Calculated properties

1. LaAu3Ge (space group Cm): DFT (r2SCAN) real part of the relative permittivity at 633 nm -8.9, ε″(633 nm) 15
2. Ca1 Cr1 O5 P1 (space group C2/c, no. 15): r2SCAN+U Vzz(Ca) -6.18 ×10²¹ V/m², asymmetry parameter of the electric field gradient at Ca 0.94, magnitude of the Ca quadrupole coupling constant 6.09 MHz, position of the highest-frequency peak in the calcium NQR spectrum 1.18 MHz, Vzz(Cr) -16.3 ×10²¹ V/m², asymmetry parameter of the electric field gradient at Cr 0.03
3. Ca5GeSe6 (space group C2/m): r2SCAN+rVV10 electron DOS effective mass 1.1 mₑ, Nc at 300 K 2.7e+19 per cm³, E_CB2 − E_CB1 0.42 eV, hole eff. mass 2.2 mₑ, DOS effective mass m*_DOS (holes) 3.3 mₑ, Nv at 300 K 1.5e+20 per cm³
4. Sr2YIrO6 (space group Fm-3m): DFT (r2SCAN) density of states at the Fermi level 0.28 per eV per atom
5. Ba1 Cu1 O7 P2 (space group P-1, no. 2): r2SCAN+U average Bader charge of Ba 1.71 e, average Bader charge of Cu 1.33 e, average Bader charge of P 3.86 e, average Bader charge of O -1.54 e
6. Cl3 La3 Os1 (space group P21/m, no. 11): r2SCAN+rVV10 mean atomic volume 30.5 A^3/atom
7. Sc8Se3S4 (space group C2/m): DFT (r2SCAN) real part of the relative permittivity at 633 nm -6.7, ε″(633 nm) 8.7
8. Ga6 In1 Zn1 (space group Pmm2, no. 25): DFT (r2SCAN) spectral extent of optical hyperbolicity 0.00 eV, average interband ε₂ between 800 and 2500 nm 24